Computed values

SevenNet-0 (machine-learned potential) run on Pd5Sn (010) surface (Cmmm, No. 65), 11.4-Å-thick slab finished: γ_surf = 1.5 J/m2